Calculations on the etch step (*O)3TiF + HCl(g) → (*O)2TiClF···*OH (HCl adding across the Ti-O back bond; Ti in place of the reacting Si atom) on (101) surface of α-cristobalite SiO2 with a single-silanol density of 4.9 nm⁻² (1.63 nm² cell) with r2SCAN+rVV10 (remark: this method missed its lab check on barriers) yield an activation barrier (from the adsorbed state) of 0.54 eV, a transition-state energy (relative to the separated reactants) of 0.04 eV and a reverse barrier of 0.45 eV.
With PBEsol on r2SCAN geometries, we obtain for the (111) CTB centred on a cation layer in C1 Hf1 in Fm-3m, no. 225 (remark: not checked against measurements) a fault energy of 820 mJ/m².